{"formula": "BaY3Ru", "sg": "P63/mmc", "case": "(10-10) surface, 6.7 Å film", "xc": "hybrid DFT (HSE06)", "electron work function [eV]": 2.6}